Simulation summary

Formula & System & Theory & Remark & ΔE$_{bulk}$ of the parent phase relative to the m-phase (P21/c) [meV per cation] \\
\hline
antipolar o-ZrO$_{2}$ (010) film (Pbca, freestanding, 2 cation layers thick) & hkl relative to a 10.1 Å × 5.3 Å × 5.1 Å cell, unpassivated & HSE06 on r2SCAN+rVV10 geometries & not checked against measurements & 55.1 \\
free-standing (111) slab of polar orthorhombic (Pca21) HfO$_{2}$ with 5 cation layers & polar c axis, OH⁻ groups added to the positive face and H⁺ ions to the negative face, 2 of each per 45 Å² surface cell & LDA on r2SCAN+rVV10 geometries & not checked against measurements & 48.6 \\
free-standing (101) slab of polar orthorhombic (Pca21) Hf$_{0.5}$Zr$_{0.5}$O$_{2}$ with 8 cation layers & 1 OH⁻ attached to the positive polar surface and 1 H⁺ to the negative one per 74 Å², 1×2 in-plane supercell, polar c axis, Hf planes alternating with Zr planes & one-shot HSE06 on r2SCAN+rVV10 orbitals and geometries & not checked against measurements & 66.1 \\